DFT results

In6TeSe3S4 (P1) was studied in r2SCAN, where its ρ_calc equals 5.674 g/cc, its avg. NN distance rNN equals 2.697 Å, its lattice parameter along the a axis equals 6.778 Å, its b equals 7.840 Å, its lattice parameter c equals 7.901 Å and its mean separation ⟨d⟩ between selenium and its 4 closest neighbors equals 2.777 Å.
RbNaPtC6N6 (P312) was studied in PBEsol, where its ρ_calc equals 2.565 g/cc, its avg. NN distance rNN equals 1.433 Å, its lattice parameter along the a axis equals 7.171 Å, its lattice parameter c equals 6.682 Å, its mean separation ⟨d⟩ between sodium and its 6 closest neighbors equals 2.552 Å and its mean separation ⟨d⟩ between rubidium and its 6 closest neighbors equals 2.939 Å.
Mn4Rh8AlSi3 (Pm-3m) was studied in PBEsol, where its ρ_calc equals 9.215 g/cc, its avg. NN distance rNN equals 2.551 Å, its lattice parameter along the a axis equals 5.925 Å, its mean separation ⟨d⟩ between aluminum and its 8 closest neighbors equals 2.594 Å and its mean separation ⟨d⟩ between silicon and its 8 closest neighbors equals 2.556 Å.
Fe2Co4NiPd3 (P1) was studied in PBEsol, where its ρ_calc equals 10.06 g/cc, its avg. NN distance rNN equals 2.462 Å, its lattice parameter along the a axis equals 4.426 Å, its b equals 5.170 Å, its lattice parameter c equals 5.720 Å and its mean separation ⟨d⟩ between nickel and its 12 closest neighbors equals 2.584 Å.